Simulation summary

Q: What does TASK give for Rb6O2ClBr (Cmmm)?
A: The computed bandgap is 3.15 eV.

Task: estimate the HSE06 hybrid DFT result for the lithium tin chloride LiSn2Cl5 (#1) (+1% (001) biaxial strain).
Answer: computed bandgap 3.31 eV

Q: What does DFT (PBEsol) give for Lu4SeS3 (Cmmm) (on the lattice of Sc4SeS3)?
A: The computed bandgap is 0.00 eV.

Task: estimate the DFT (PBEsol) result for O4Sb2Sr3Te2 (#166).
Answer: computed bandgap 1.02 eV

Q: What does DFT (PBEsol) give for the lanthanum aluminum oxide La4Al2O (#139) (+1.2% shear, axes [110] and [001])?
A: The computed bandgap is 0.00 eV.

Task: estimate the HSE06 hybrid DFT result for Nb4W2Si3Ge (Cm).
Answer: computed bandgap 0.00 eV

Q: What does DFT-LDA give for C9H6FNO3S (#2)?
A: The computed bandgap is 2.92 eV.

Task: estimate the HSE06 hybrid DFT result for Ba3Sr2PbO6 (C2).
Answer: computed bandgap 3.52 eV

Q: What does r2SCAN meta-GGA give for Sc2PdRh intermetallic (#123)?
A: The computed bandgap is 0.00 eV.

Q: What does HSE06 hybrid DFT give for NaZnBi intermetallic (#129)?
A: The computed bandgap is 0.00 eV.

Task: estimate the HSE06 hybrid DFT result for HfWAg intermetallic (#129) (constrained to the HfTaAg lattice).
Answer: computed bandgap 0.00 eV

Task: estimate the TASK result for Ga2O7Si2 (#12) (uniaxial strain ε = -2.4% along [001]).
Answer: computed bandgap 5.78 eV

Q: What does revTPSS give for PtCu3Al4 (P4/mmm)?
A: The computed bandgap is 0.00 eV.

Task: estimate the mBJ result for the lutetium tungsten nitride LuWN3 (#12).
Answer: computed bandgap 1.38 eV

Task: estimate the DFT (PBEsol) result for NiTaF6 (P4/mmm) (P4/mmm order with 33% unlike pairs).
Answer: computed bandgap 0.00 eV

Task: estimate the HSE06 hybrid DFT result for Br6Rb2Se (#225) (constrained to the Rb2SeCl6 lattice).
Answer: computed bandgap 2.28 eV